Calculated properties

IrRu<sub>3</sub> in P6<sub>3</sub>/mmc by DFT (r2SCAN) => mean net atomic charge of Ru from Bader analysis 0.14 e, mean net atomic charge of Ir from Bader analysis -0.41 e
C<sub>6</sub>H<sub>20</sub>N<sub>3</sub>O<sub>8</sub>P in P2<sub>1</sub> by r2SCAN+rVV10 => electron effective mass for density of states calculations 13 m0, N<sub>c</sub> at room temperature 1.2e+21 cm^-3, energy of the next conduction band above the lowest one 0.00 eV, hole effective mass m<sub>p</sub>* 50 m0, density of states effective mass of holes 17 m0, VB effective density of states at room temperature 1.7e+21 cm^-3